DFT results

| Crystal | Symmetry | System | Theory | Remark | Result |
|---|---|---|---|---|---|
| PbCP₂H₅I₃ | Amm2 | - | PBE | without LO-TO splitting | top zone-centre optical mode 3080 1/cm |
| ordered Ge₀.₇₅Si₀.₂₅O₂ | R3̄ | biaxial ε∥ = +1.2%, (0001) plane | LDA | - | calculated band gap 1.47 eV |